Relaxed structures from a DFT study of these cases:
- a Ga dangling bond (backed by two As and one O) with added NH2 near the interface of Al2O3 on Ga-terminated GaAs(001)
- a Ga dangling bond (backed by two As and one O) near the interface of Al2O3 on Ga-terminated GaAs(001)

They can include metastable forms and reference structures, such as a clean host or a free molecule. Learned potentials proposed many of the starting structures, and made any amorphous part.

A periodic cell (Al56As48Ga56H3NO95), relaxed in r2SCAN:
259
Lattice="11.3358 0 0 0 11.3358 0 -0.0466 0.1965 31.2178" pbc="T T T"
Ga 8.663 8.695 0.164
Ga 2.574 8.819 0.235
Ga 8.159 2.742 0.269
O 1.719 4.077 0.258
Ga 5.789 5.506 0.328
Ga 0.13 11.251 0.315
Ga 5.264 0.468 0.494
Ga 2.858 2.899 0.988
As 9.815 4.288 1.385
As 1.26 7.149 1.476
As 7.063 7.263 1.492
As 4.101 10.05 1.708
As 9.893 10.055 1.742
As 1.334 1.326 1.919
As 6.961 1.454 1.881
As 4.364 4.439 1.956
Ga 8.458 5.733 2.918
Ga 11.216 2.959 2.992
Ga 2.69 5.837 3.041
Ga 5.607 8.598 3.007
Ga 11.292 8.527 3.052
Ga 8.445 0.036 3.2
Ga 5.695 2.961 3.332
Ga 2.78 11.337 3.299
As 9.847 7.116 4.447
As 9.843 1.553 4.51
As 1.324 4.34 4.452
As 4.16 7.218 4.468
As 6.996 9.949 4.536
As 4.198 1.499 4.614
As 7.132 4.424 4.57
As 1.318 9.913 4.587
Ga 11.253 0.087 5.914
Ga 2.731 2.935 5.939
Ga 11.263 5.738 5.906
Ga 5.588 5.79 5.897
Ga 8.439 8.522 5.912
Ga 5.618 0.066 5.985
Ga 8.469 2.941 5.976
Ga 2.779 8.565 5.979
As 4.186 4.352 7.322
As 9.845 9.983 7.319
As 1.333 1.486 7.355
As 7.035 1.512 7.365
As 9.877 4.339 7.381
As 1.344 7.143 7.357
As 7.003 7.157 7.364
As 4.184 9.992 7.385
Ga 8.451 0.068 8.749
Ga 2.756 0.07 8.785
Ga 5.584 2.921 8.762
Ga 11.26 2.897 8.784
Ga 2.781 5.749 8.761
Ga 8.422 5.73 8.779
Ga 5.603 8.581 8.792
Ga 11.269 8.587 8.765
As 1.366 4.319 10.146
As 4.185 1.485 10.183
As 9.844 1.466 10.202
As 7 4.319 10.208
As 4.17 7.176 10.204
As 9.835 7.171 10.174
As 1.349 9.985 10.223
As 7.039 10.008 10.171
Ga 11.297 5.751 11.535
Ga 11.272 0.077 11.642
Ga 8.386 2.848 11.616
Ga 2.742 2.897 11.567
Ga 5.596 5.774 11.615
Ga 8.427 8.59 11.603
Ga 5.622 11.399 11.591
Ga 2.765 8.571 11.674
As 9.886 4.298 12.896
As 1.363 1.513 13.04
As 4.139 4.325 12.951
As 6.974 7.242 13.04
As 4.244 10.007 13.046
As 9.865 9.958 13.046
As 6.974 1.44 13.095
As 1.321 7.106 13.051
Ga 8.499 5.76 14.214
Ga 2.867 0.141 14.425
Ga 5.466 2.919 14.406
Ga 11.246 2.956 14.414
Ga 2.769 5.674 14.447
Ga 11.299 8.572 14.494
Ga 8.407 11.289 14.481
Ga 5.531 8.581 14.611
As 7.019 4.423 15.538
As 9.847 1.457 15.782
As 9.818 7.041 15.816
As 1.572 9.947 15.776
As 1.298 4.303 15.936
As 3.989 7.145 15.928
As 4.059 1.635 15.987
As 7.068 9.949 16.093
Ga 8.238 2.879 16.891
Ga 0.171 0.137 16.965
Ga 5.692 5.83 17.028
Ga 5.783 0.405 17.207
Ga 0.13 5.973 17.328
H 4.237 4.046 17.437
Ga 8.214 8.028 17.354
Ga 2.186 2.711 17.638
Ga 2.633 8.578 17.699
O 6.948 1.819 17.895
H 5.697 3.563 17.884
O 0.891 7.671 17.896
O 6.677 7.147 17.966
N 5.001 4.285 18.064
O 1.187 1.21 18.193
O 8.714 3.692 18.443
O 11.124 10.38 18.429
O 4.311 8.421 18.628
O 4.778 11.222 18.674
Al 11.097 8.68 18.821
O 11.205 5.112 18.937
O 9.423 7.99 18.867
O 2.591 3.882 19.017
O 2.291 9.985 19.213
Al 7.551 2.422 19.539
Al 5.823 7.629 19.558
Al 1.076 11.277 19.57
Al 10.012 3.874 19.685
Al 3.998 9.762 19.785
Al 4.354 4.075 19.924
Al 5.206 0.798 20.08
Al 1.339 4.766 20.12
O 6.499 3.752 20.187
O 4.924 6.118 20.181
O 6.919 0.743 20.307
O 9.146 2.291 20.303
O 1.87 6.619 20.276
O 0.285 3.182 20.372
O 7.353 6.906 20.413
O 6.074 9.307 20.442
O 4.332 2.248 20.604
Al 8.889 7.68 20.597
O -0.024 8.601 20.596
Al 7.274 5.196 20.848
O 10.892 11.272 20.777
O 9.081 4.923 20.88
O 1.845 0.898 20.984
Al 3.467 6.696 21.021
O 8.733 9.362 21.123
O 3.127 4.686 21.229
O 3.815 8.463 21.158
Al 7.33 10.502 21.205
O 4.276 11.036 21.166
Al 9.746 1.126 21.365
Al 0.585 7.086 21.424
Al 10.397 9.799 21.604
Al 0.893 2.221 21.664
O 0.341 5.301 21.681
Al 3.389 1.223 21.788
O 9.905 7.141 22.065
O 8.568 0.245 22.228
Al 5.015 9.287 22.239
Al 10.017 5.263 22.411
O 10.777 1.834 22.635
O 6.798 5.246 22.561
O 2.182 2.758 22.785
O 6.465 10.342 22.842
O 3.551 6.559 22.903
Al 3.005 4.498 22.989
O 1.058 7.701 23.029
O 6.033 7.888 23.029
O 6.686 2.115 23.263
O 9.035 3.856 23.326
Al 5.401 6.198 23.318
O 10.752 9.703 23.336
O 3.988 0.871 23.435
Al 7.238 3.804 23.511
O 4.649 4.38 23.599
O 3.726 9.418 23.6
Al 7.659 0.36 23.757
Al 10.657 7.627 23.84
Al 2.662 7.923 23.787
Al 9.854 2.458 24.013
O 10.648 5.832 24.044
Al 7.134 8.873 24.082
O 1.498 0.71 24.27
Al 5.336 1.628 24.264
Al 3.081 10.913 24.444
O 2.062 4.447 24.538
Al 0.383 10.691 24.477
Al 1.56 2.593 24.6
O 8.244 10.198 24.568
O 8.779 7.817 24.686
O 8.766 1.401 24.849
O 11.176 3.095 24.959
O 1.764 9.715 25.025
O 5.294 6.293 25.073
O 6.42 0.509 25.212
O 6.813 4.21 25.162
Al 5 4.462 25.391
Al 10.87 4.806 25.413
O 4.673 2.657 25.506
O 2.336 7.195 25.466
Al 9.482 9.395 25.505
O 11.024 8.182 25.58
O 6.111 8.963 25.619
O 10.606 10.793 25.828
O 3.988 11.405 25.929
Al 2.255 5.468 26
Al 1.343 8.476 26.228
O 9.391 5.129 26.343
Al 5.85 7.34 26.338
Al 7.791 1.16 26.424
O 2.034 2.316 26.371
Al 5.645 10.531 26.367
Al 8.961 7.106 26.503
Al 3.707 1.738 26.6
O 3.761 4.872 26.649
Al 7.598 4.573 26.712
O 0.641 5.236 26.735
O 7.337 6.509 26.814
O 7.927 2.789 27.052
O 8.874 8.919 27.099
O 4.615 7.235 27.589
Al 10.542 11.097 27.558
O 6.678 11.498 27.616
O 9.075 0.689 27.811
Al 0.869 2.307 27.768
O 6.061 4.53 27.813
O 2.09 9.019 27.759
O 4.827 9.843 27.845
O 0.707 0.562 28.019
O 10.68 3.166 27.991
O 9.946 6.921 27.997
Al 10.401 5.178 28.107
O 4.355 1.685 28.217
Al 4.521 5.538 28.265
Al 9.02 2.659 28.439
Al 3.748 8.541 28.392
O 11.009 9.707 28.514
O 8.645 4.517 28.773
Al 9.659 8.553 28.766
Al 4.839 11.32 28.769
Al 1.428 10.358 28.917
O 1.863 2.839 29.122
O 3.067 5.362 29.152
Al 7.696 11.457 29.22
Al 6.965 4.868 29.301
O 3.028 11.294 29.292
Al 3.141 1.722 29.534
O 0.113 5.354 29.581
O 5.707 6.055 29.736
O 8.425 9.841 29.716
Al 1.722 4.573 29.801
O 8.289 1.848 29.886
O 3.519 8.477 30.072
O 6.011 11.451 30.089
H 10.774 0.956 30.399
O 9.786 7.725 30.472
O 1.177 10.142 30.704
O 6.896 4.22 30.932
O 3.939 1.97 31.061
Ga 10.861 6.259 31.139

A periodic cell (Al56As48Ga56H3NO95), relaxed in r2SCAN:
259
Lattice="11.3358 0 0 0 11.3358 0 -0.0466 0.1965 31.2178" pbc="T T T"
Ga 8.665 8.704 0.158
Ga 2.575 8.828 0.229
Ga 8.16 2.751 0.263
O 1.72 4.086 0.252
Ga 5.791 5.515 0.322
Ga 0.132 11.26 0.309
Ga 5.265 0.477 0.488
Ga 2.859 2.908 0.982
As 9.816 4.297 1.379
As 1.262 7.158 1.47
As 7.064 7.272 1.486
As 4.102 10.059 1.703
As 9.894 10.064 1.736
As 1.335 1.335 1.913
As 6.963 1.463 1.875
As 4.366 4.448 1.95
Ga 8.459 5.742 2.911
Ga 11.218 2.968 2.987
Ga 2.692 5.846 3.034
Ga 11.293 8.536 3.046
Ga 5.608 8.607 3.001
Ga 8.447 0.045 3.194
Ga 5.696 2.97 3.326
Ga 2.781 11.347 3.293
As 1.325 4.349 4.446
As 9.848 7.125 4.441
As 9.844 1.562 4.504
As 4.161 7.227 4.462
As 6.997 9.958 4.53
As 4.2 1.508 4.609
As 7.133 4.434 4.564
As 1.319 9.922 4.581
Ga 11.255 0.096 5.908
Ga 2.732 2.944 5.933
Ga 11.265 5.747 5.9
Ga 5.589 5.799 5.891
Ga 8.44 8.531 5.906
Ga 5.62 0.074 5.979
Ga 8.47 2.95 5.97
Ga 2.78 8.573 5.973
As 1.334 1.495 7.349
As 4.187 4.361 7.316
As 9.847 9.992 7.313
As 7.036 1.521 7.36
As 9.878 4.348 7.375
As 1.345 7.152 7.351
As 7.005 7.166 7.358
As 4.186 10.001 7.379
Ga 8.452 0.077 8.743
Ga 2.758 0.079 8.779
Ga 5.585 2.93 8.756
Ga 11.261 2.906 8.778
Ga 8.424 5.739 8.773
Ga 2.782 5.758 8.755
Ga 5.604 8.59 8.786
Ga 11.27 8.596 8.759
As 1.368 4.328 10.14
As 4.186 1.494 10.177
As 9.845 1.475 10.196
As 7.001 4.328 10.202
As 4.171 7.185 10.198
As 9.836 7.18 10.168
As 1.35 9.994 10.217
As 7.04 10.017 10.165
Ga 11.298 5.76 11.529
Ga 5.623 0.072 11.585
Ga 11.273 0.086 11.636
Ga 2.743 2.906 11.561
Ga 8.388 2.857 11.61
Ga 5.597 5.783 11.609
Ga 8.428 8.599 11.597
Ga 2.766 8.58 11.668
As 4.14 4.333 12.945
As 9.887 4.307 12.89
As 1.365 1.522 13.035
As 1.323 7.115 13.045
As 6.975 7.251 13.034
As 4.245 10.016 13.04
As 9.867 9.966 13.04
As 6.976 1.449 13.089
Ga 8.5 5.769 14.208
Ga 2.869 0.15 14.419
Ga 5.468 2.928 14.4
Ga 11.247 2.965 14.408
Ga 2.77 5.683 14.441
Ga 11.3 8.581 14.488
Ga 8.408 11.298 14.475
Ga 5.532 8.59 14.605
As 7.021 4.432 15.532
As 9.848 1.466 15.776
As 9.819 7.05 15.81
As 1.573 9.956 15.77
As 1.299 4.312 15.93
As 3.991 7.153 15.922
As 4.06 1.644 15.982
As 7.069 9.958 16.087
Ga 8.239 2.888 16.885
Ga 0.172 0.146 16.959
Ga 5.694 5.838 17.022
Ga 5.784 0.414 17.201
Ga 0.131 5.982 17.322
Ga 8.216 8.036 17.348
H 4.24 4.052 17.431
Ga 2.187 2.72 17.632
Ga 2.635 8.586 17.692
O 6.949 1.828 17.889
H 5.7 3.572 17.88
O 0.892 7.679 17.89
O 6.678 7.156 17.961
N 5.003 4.293 18.058
O 1.188 1.219 18.188
O 8.715 3.7 18.437
O 11.126 10.389 18.423
O 4.312 8.43 18.622
O 4.779 11.231 18.668
Al 11.098 8.689 18.815
O 11.207 5.121 18.931
O 9.424 7.998 18.861
O 2.593 3.891 19.012
O 2.292 9.993 19.207
Al 7.553 2.431 19.533
Al 5.824 7.638 19.552
Al 1.077 11.286 19.564
Al 10.014 3.884 19.679
Al 3.999 9.771 19.779
Al 4.354 4.084 19.918
Al 5.208 0.807 20.073
Al 1.339 4.775 20.114
O 6.5 3.761 20.182
O 4.925 6.126 20.175
O 6.92 0.752 20.301
O 9.147 2.3 20.297
O 1.871 6.628 20.27
O 0.287 3.191 20.367
O 7.354 6.915 20.408
O 6.075 9.316 20.436
O 4.333 2.257 20.598
Al 8.89 7.689 20.591
O -0.023 8.609 20.59
Al 7.276 5.205 20.842
O 10.894 11.281 20.772
O 9.082 4.933 20.874
O 1.847 0.907 20.979
Al 3.468 6.705 21.016
O 8.735 9.371 21.117
O 3.128 4.695 21.224
O 3.816 8.472 21.152
Al 7.331 10.511 21.199
O 4.277 11.045 21.16
Al 9.747 1.135 21.359
Al 0.586 7.095 21.418
Al 10.398 9.807 21.598
Al 0.895 2.23 21.658
O 0.342 5.311 21.675
Al 3.39 1.231 21.782
O 9.905 7.15 22.06
O 8.569 0.254 22.222
Al 5.017 9.295 22.233
Al 10.018 5.272 22.405
O 10.779 1.843 22.629
O 6.799 5.255 22.556
O 2.183 2.767 22.779
O 6.466 10.351 22.836
O 3.553 6.568 22.897
Al 3.006 4.507 22.983
O 1.059 7.71 23.023
O 6.035 7.897 23.023
O 6.688 2.124 23.257
O 9.037 3.866 23.32
Al 5.402 6.207 23.313
O 10.753 9.712 23.33
O 3.99 0.88 23.429
Al 7.24 3.813 23.505
O 4.65 4.389 23.594
O 3.727 9.427 23.595
Al 7.66 0.369 23.751
Al 10.658 7.636 23.834
Al 2.663 7.933 23.781
Al 9.855 2.467 24.008
O 10.65 5.841 24.038
Al 7.135 8.881 24.077
O 1.499 0.719 24.265
Al 5.337 1.638 24.258
Al 3.082 10.922 24.438
O 2.063 4.456 24.532
Al 0.384 10.7 24.471
Al 1.561 2.602 24.594
O 8.245 10.207 24.562
O 8.78 7.826 24.68
O 8.767 1.41 24.843
O 11.177 3.104 24.953
O 1.765 9.724 25.019
O 5.296 6.302 25.068
O 6.422 0.518 25.206
O 6.815 4.219 25.156
Al 5.002 4.471 25.385
Al 10.871 4.816 25.406
O 4.675 2.666 25.5
O 2.337 7.204 25.46
Al 9.483 9.404 25.499
O 11.026 8.191 25.574
O 6.112 8.972 25.614
O 10.608 10.802 25.822
O 3.989 11.414 25.923
Al 2.256 5.476 25.994
Al 1.344 8.485 26.222
O 9.392 5.138 26.337
Al 5.852 7.349 26.332
Al 7.792 1.169 26.418
O 2.036 2.325 26.365
Al 5.646 10.541 26.361
Al 8.962 7.115 26.497
Al 3.708 1.747 26.594
O 3.762 4.881 26.643
Al 7.6 4.582 26.707
O 0.642 5.245 26.729
O 7.339 6.518 26.808
O 7.928 2.798 27.045
O 8.876 8.928 27.093
O 4.616 7.244 27.583
Al 10.543 11.105 27.552
O 6.68 11.507 27.61
O 9.076 0.698 27.805
Al 0.87 2.316 27.761
O 6.062 4.539 27.806
O 2.091 9.028 27.752
O 4.828 9.852 27.838
O 0.708 0.571 28.013
O 10.681 3.175 27.985
O 9.948 6.93 27.991
Al 10.403 5.187 28.101
O 4.356 1.693 28.211
Al 4.522 5.547 28.26
Al 9.021 2.667 28.433
Al 3.749 8.55 28.386
O 11.011 9.716 28.508
O 8.645 4.526 28.766
Al 9.66 8.562 28.759
Al 4.84 11.329 28.763
Al 1.429 10.367 28.911
O 1.864 2.849 29.115
O 3.067 5.372 29.145
Al 7.697 11.466 29.214
Al 6.966 4.877 29.295
O 3.029 11.303 29.287
Al 3.142 1.731 29.528
O 0.114 5.363 29.576
O 5.708 6.063 29.73
O 8.426 9.85 29.71
Al 1.723 4.582 29.795
O 8.29 1.857 29.88
O 3.52 8.486 30.066
O 6.013 11.46 30.083
H 10.775 0.965 30.394
O 9.787 7.734 30.466
O 1.178 10.151 30.698
O 6.898 4.229 30.926
O 3.941 1.979 31.055
Ga 10.862 6.268 31.133

A periodic cell (Al56As48Ga56H3NO95), relaxed in r2SCAN:
259
Lattice="11.3358 0 0 0 11.3358 0 -0.0466 0.1965 31.2178" pbc="T T T"
O 1.782 4.136 0.221
Ga 8.676 8.701 0.172
Ga 2.6 8.806 0.208
Ga 8.16 2.748 0.27
Ga 5.779 5.528 0.326
Ga 0.152 11.242 0.305
Ga 5.263 0.471 0.472
Ga 2.872 2.921 0.963
As 9.832 4.284 1.383
As 1.284 7.146 1.473
As 7.08 7.261 1.497
As 4.118 10.043 1.694
As 9.921 10.05 1.745
As 1.356 1.336 1.898
As 6.973 1.436 1.873
As 4.383 4.435 1.967
Ga 8.478 5.724 2.918
Ga 11.235 2.95 2.994
Ga 2.709 5.829 3.047
Ga 5.626 8.597 3.007
Ga 11.32 8.519 3.053
Ga 8.467 0.029 3.198
Ga 5.722 2.947 3.328
Ga 2.8 11.337 3.281
As 9.879 7.099 4.448
As 9.873 1.536 4.515
As 1.354 4.322 4.46
As 4.19 7.206 4.473
As 7.028 9.933 4.54
As 4.231 1.478 4.609
As 7.161 4.406 4.573
As 1.353 9.905 4.583
Ga 11.289 0.067 5.92
Ga 2.771 2.909 5.939
Ga 11.295 5.719 5.91
Ga 5.619 5.773 5.902
Ga 8.474 8.502 5.914
Ga 5.653 0.049 5.987
Ga 8.504 2.924 5.981
Ga 2.811 8.553 5.984
As 4.229 4.318 7.33
As 9.891 9.952 7.327
As 1.379 1.459 7.363
As 7.08 1.485 7.374
As 9.919 4.313 7.391
As 1.385 7.117 7.363
As 7.048 7.129 7.372
As 4.228 9.971 7.393
Ga 5.646 2.901 8.777
Ga 11.311 2.869 8.79
Ga 2.81 5.701 8.764
Ga 8.468 5.703 8.794
Ga 5.646 8.552 8.796
Ga 11.314 8.553 8.779
Ga 2.806 11.381 8.799
Ga 8.499 11.371 8.756
As 9.91 1.427 10.204
As 4.237 1.474 10.194
As 1.393 4.289 10.18
As 7.077 4.279 10.243
As 4.226 7.108 10.188
As 9.889 7.127 10.198
As 1.409 9.941 10.235
As 7.093 9.968 10.178
Ga 8.499 2.813 11.647
Ga 2.799 2.882 11.591
Ga 5.652 5.733 11.63
Ga 11.314 5.698 11.601
Ga 8.477 8.543 11.617
Ga 5.687 11.386 11.58
Ga 2.813 8.472 11.652
Ga -0.002 11.377 11.65
As 9.955 4.24 13.031
As 4.179 4.325 12.993
As 4.326 9.904 12.956
As 9.93 9.909 13.042
As 7.068 1.412 13.089
As 1.432 1.476 13.053
As 1.371 7.045 13.091
As 7.048 7.172 13.067
Ga 8.474 5.657 14.341
Ga 2.899 11.294 14.3
Ga 5.557 2.898 14.366
Ga 0.084 2.925 14.545
Ga -0.017 8.502 14.511
Ga 8.522 11.273 14.477
Ga 2.819 5.658 14.551
Ga 5.637 8.583 14.575
As 4.301 1.326 15.74
As 6.943 4.361 15.719
As 9.929 1.435 15.807
As 1.601 9.879 15.762
As 9.879 6.94 15.867
As 4.068 7.249 15.932
As 7.216 9.875 16.071
As 1.573 4.182 16.163
Ga 8.357 2.878 16.951
Ga 0.25 11.436 16.951
Ga 5.641 5.88 17.139
Ga 5.948 0.272 17.236
Ga 0.218 5.907 17.373
Ga 8.25 7.957 17.386
Ga 2.812 2.13 17.482
H 3.811 4.532 17.805
Ga 2.64 8.544 17.769
O 7.111 1.739 17.886
O 0.931 7.649 17.939
O 1.391 1.095 18.144
O 6.65 7.197 18.067
O 9.121 3.958 18.158
O 11.212 10.361 18.436
N 4.425 5 18.476
O 4.843 11.021 18.602
H 3.891 5.835 18.719
O 4.087 2.332 18.835
Al 11.132 8.671 18.847
O 9.454 8.023 18.876
O -0.018 5.235 19.069
O 4.132 8.007 19.068
O 2.373 9.919 19.197
Al 7.401 2.235 19.589
Al 10.081 3.885 19.605
Al 1.157 11.238 19.559
Al 5.958 7.585 19.769
Al 4.913 0.963 19.888
Al 4.089 9.733 19.866
Al 4.479 3.699 20.03
O 6.501 3.758 20.049
O 9.091 2.277 20.092
O 6.693 0.746 20.267
O 0.343 3.215 20.33
Al 1.238 4.898 20.343
O 1.823 6.702 20.405
O 7.516 6.837 20.405
O 6.022 9.286 20.425
Al 8.971 7.744 20.615
O 11.236 8.641 20.647
O 10.875 11.33 20.733
Al 7.393 5.125 20.83
O 2.936 4.42 20.882
O 9.166 4.801 20.903
O 5.093 6.372 20.892
Al 3.456 7.08 20.92
O 1.866 0.899 20.969
O 8.666 9.402 21.147
O 4.205 11.124 21.053
O 4.536 2.278 21.173
Al 7.199 10.547 21.173
Al 9.704 1.191 21.265
O 3.65 8.74 21.404
Al 0.521 7.156 21.547
Al 0.897 2.207 21.631
Al 10.33 9.908 21.624
Al 3.383 1.171 21.904
O 0.374 5.315 21.86
O 8.503 0.32 22.131
O 9.913 7.111 22.08
O 10.722 1.901 22.546
O 6.908 5.2 22.522
Al 9.993 5.234 22.478
Al 4.94 9.353 22.456
O 2.142 2.749 22.784
Al 2.916 4.537 22.802
O 3.326 6.51 22.761
O 6.39 10.431 22.83
Al 5.36 6.196 22.925
O 6.043 7.946 22.973
O 0.973 7.771 23.135
O 6.694 2.092 23.266
O 4.606 4.409 23.304
O 10.718 9.812 23.337
O 9.026 3.848 23.383
O 3.954 0.702 23.502
Al 7.232 3.779 23.513
Al 7.641 0.384 23.72
Al 2.631 7.834 23.81
O 3.705 9.343 23.84
Al 10.603 7.622 23.92
Al 9.865 2.439 24.004
O 10.582 5.838 24.108
Al 7.154 8.845 24.071
Al 5.305 1.578 24.208
O 1.453 0.753 24.3
O 2.111 4.465 24.488
O 8.23 10.201 24.503
Al 0.33 10.747 24.519
Al 1.577 2.637 24.597
Al 3.022 10.883 24.587
O 8.755 7.829 24.673
O 8.763 1.39 24.832
O 5.178 6.324 24.79
O 11.175 3.105 24.943
O 6.681 4.194 25.116
Al 4.87 4.512 25.114
O 6.403 0.517 25.213
O 1.674 9.8 25.164
O 4.537 2.686 25.315
Al 10.801 4.786 25.459
O 2.277 7.195 25.493
Al 9.436 9.42 25.526
O 10.97 8.214 25.622
O 6.096 8.958 25.57
O 10.523 10.831 25.849
Al 2.236 5.452 25.988
O 3.979 11.438 26.011
Al 5.729 7.293 26.141
Al 1.298 8.482 26.271
Al 7.772 1.168 26.411
O 2.026 2.368 26.384
O 9.313 5.109 26.375
Al 5.639 10.516 26.359
O 3.808 4.889 26.544
Al 8.859 7.1 26.511
Al 3.714 1.815 26.574
Al 7.481 4.558 26.649
O 0.618 5.22 26.725
O 7.222 6.476 26.654
O 7.907 2.804 27.029
O 8.794 8.909 27.097
O 4.6 7.222 27.5
Al 10.522 11.123 27.575
O 6.661 11.503 27.608
O 9.046 0.704 27.82
Al 0.857 2.321 27.768
O 2.089 8.997 27.792
O 4.839 9.827 27.842
O 6.076 4.508 27.855
O 0.696 0.571 28.016
O 10.655 3.163 27.986
O 9.839 6.909 28.009
Al 10.327 5.17 28.148
O 4.367 1.743 28.192
Al 4.542 5.528 28.196
Al 8.991 2.666 28.438
Al 3.769 8.515 28.377
O 10.988 9.702 28.486
Al 4.839 11.344 28.716
Al 9.621 8.563 28.761
O 8.659 4.494 28.865
Al 1.437 10.367 28.895
O 3.046 5.364 29.022
O 1.849 2.848 29.126
Al 7.679 11.464 29.22
Al 6.965 4.858 29.333
O 3.036 11.322 29.251
Al 3.152 1.747 29.508
O 0.108 5.376 29.57
O 5.698 6.06 29.731
O 8.418 9.849 29.721
Al 1.728 4.599 29.756
O 8.266 1.851 29.889
O 3.561 8.445 30.066
O 5.993 11.463 30.064
H 10.773 0.937 30.395
O 9.798 7.739 30.474
O 1.2 10.138 30.681
O 3.944 1.98 31.044
O 6.878 4.225 30.966
Ga 10.873 6.27 31.14
